DFT results

B₄S₇Sn [Pmn2₁] by r2SCAN+rVV10 → average volume per atom 16 A^3/atom
Na₂AuAs (sodium gold arsenide) [Cmcm] by derived from AMSET without the carriers' screening of phonons (r2SCAN's bands fitted to HSE06's, with spin-orbit coupling), and from the phonons' Boltzmann equation (r2SCAN) → peak p-type ZT at 600 K with the lattice thermal conductivity scaled from 300 K 1.07
Sr3ZnGa [Cmcm] by r2SCAN+rVV10 → ρ_calc 3.95 g/cm^3, decomposition energy (negative if stable) 23 meV atom⁻¹, cohesive energy per atom 2.37 eV/atom, electronic density of states at the Fermi level N(E_F) 0.63 per eV per atom
rhombohedral BiFeO3 [R3c], gap: own, wavelength: 193, thickness: 500 by r2SCAN+U with independent particles and r2SCAN+U's gap, where absorption reaches 1 per μm (remark: by direct transitions alone, 0.13 eV above the indirect gap) → E(α = 1 μm⁻¹) 2.71 eV